DFT results

Formula  Symmetry  System  Functional  Result  experimental value
breithauptite (NiSb)  P63/mmc  at 20 GPa  PBE  DOS near EF (about ±0.2 eV) 0.384 states/eV per atom; Fermi-surface average of vF 7.331 10⁵ m/s  -
Al₂AgTi  #187  -  r2SCAN  B0 115 GPa  -
NaI  #225  -  PBEsol  lattice constant a 6.408 angstrom; calculated density 3.783 g/cc; mean distance to the closest neighbouring atom 3.204 angstrom; mean interatomic distance between iodine and its 6 nearest neighbouring atoms 3.204 angstrom  a = 6.46 Å (300 K), density 3.67 g/cm³
rock-salt SrS  Fm-3m  -  PBE  calculated Eg (direct) 2.895 eV  smallest direct gap 4.83 eV (NaCl type, single crystal, 2 K, direct gap at X point)